Calculated properties

We ran r²SCAN+SOC on hexagonal SnCuLu [P6_3/mmc, no. 194] and found that its ΔEf is -0.5 eV atom⁻¹.

When rhombohedral Al2CdS4 [R-3m, no. 166] is calculated with rVV10, the ΔEf is -1.0 eV atom⁻¹.

When Sr3Zn2O5 [Immm] is calculated with HSE, the ΔEf is -2.1 eV atom⁻¹.

When Rh4CuAl5 [P4/mmm] is calculated with revTPSS (remark: doubtful: it includes the strain energy of another functional's geometry), the ΔEf is -0.9 eV atom⁻¹.

When trigonal TiNb3Ta2C6 [P3m1, no. 156] is calculated with SCAN (remark: doubtful: it includes the strain energy of another functional's geometry), the ΔEf is -0.7 eV atom⁻¹.

When tetragonal AgCd2Y3 [P4/mmm, no. 123] is calculated with GGA-PBEsol, the ΔEf is -0.4 eV atom⁻¹.

When tetragonal AlGaSc3N5 [I4mm, no. 107] is calculated with MS-B86bl, the ΔEf is -1.2 eV atom⁻¹.

We ran PET-MAD-S 1.6 (machine-learned potential) on V2WSi6 [C222] and found that its ΔEf is -0.4 eV atom⁻¹.

When orthorhombic Mg3S2Se [Immm, no. 71] is calculated with PET-OMAD-S (machine-learned potential), the ΔEf is -1.4 eV atom⁻¹.

We ran GGA-PBEsol on rhombohedral MoBa3O6 [R-3, no. 148] and found that its ΔEf is -2.6 eV atom⁻¹.

When SrAu2SiSSe3 [P1] is calculated with AM05, the ΔEf is -0.7 eV atom⁻¹.

When orthorhombic Ga4PAsSb2 [Pmm2, no. 25] is calculated with LDA, the ΔEf is -0.2 eV atom⁻¹.

When tetragonal CdAgCa2 [P4/mmm, no. 123] is calculated with GGA-PBEsol, the ΔEf is -0.3 eV atom⁻¹.

When rhombohedral AlGa7As7P [R3m, no. 160] is calculated with LDA (remark: doubtful: it includes the strain energy of another functional's geometry), the ΔEf is -0.4 eV atom⁻¹.

We ran vdW-DF3-opt1 on Pb2SnCl6 [R-3m] and found that its ΔEf is -1.2 eV atom⁻¹.

When trigonal Al2WTi3 [P-3m1, no. 164] is calculated with PET-MAD-S 1.6 (machine-learned potential), the ΔEf is -0.3 eV atom⁻¹.